Formula & Symmetry & Case & Theory & Remark & Result \\
\hline
Cu$_2$InGaO$_4$ & C2/m & - & LDA & doubtful: it includes the strain energy of another functional's geometry & ΔH$_f$ -1.43 eV atom⁻¹ \\
NiCuIn & F-43m & - & r²SCAN & - & electrical resistivity at 300 K 8.6 μΩ cm \\
VTiSiGe$_3$ & C2 & - & PET-OMAD-S (machine-learned potential) & - & bulk elastic modulus 135 GPa \\
Ba$_3$In$_2$O$_6$ & I4/mmm & uniaxially strained by +2% along [110], zero transverse strain & HSE06 & - & calculated E$_g$^dir 2.691 eV \\